Crystal; Space group; Theory; Result
TaTi3C4; Pm-3m; PBEsol+DMFT at 600 K with a fixed double counting, paramagnetic; "DMFT spectral gap in the paramagnetic state 0.0 eV; mass enhancement m*/m from DFT+DMFT 1.06; coefficient of the T-linear electronic heat capacity per formula unit in DMFT 4.7 mJ/(mol K²); largest instantaneous local magnetic moment along one axis from DMFT 1.50 μB; DMFT long-time local moment along one axis in the paramagnetic state, maximum over sites 0.03 μB"
Ag5Ti3Sr; Cmcm; r2SCAN; E_f -0.11 eV/atom
GaSc2Fe3O9 (11-22); P-3c1; r²SCAN+U; surface energy σ 1.39 J/m²
YInB2O6; R-3; evGW0; computed Eg 7.04 eV
Al5Au3Mg; Imm2; r2SCAN; net magnetization 0.00 Bohr magnetons per atom
IrBi2Se5; C2/m; HSE06+D3; E_f -0.37 eV/atom
chalcopyrite MgSiN2; -; derived from VASP (r²SCAN) and from the RPA on formation and cohesion (on r²SCAN's orbitals); absolute difference between the RPA and DFT formation energies 0.05 eV/atom
SnGaInGe2Te (112); Pmma; r²SCAN+rVV10; surface energy σ 0.73 J/m²